Computed values

Crystal; Case; Theory; Remark; Reaction energy per added molecule (on going from 3.64 to 4.55 per nm², negative if favourable) [eV]; Reaction energy per added molecule (on going from 4.55 to 5.21 per nm², negative if favourable) [eV]
bare Cu(111); ordered monolayer of the thiol C2H6S (R-SH → RS* + ½ H2, R = ethyl); optB88-vdW on rev-vdW-DF2 geometries; "not checked against measurements; without the metal adatoms that real thiolates bind; a small difference, which magnifies errors"; -1.4; -1.0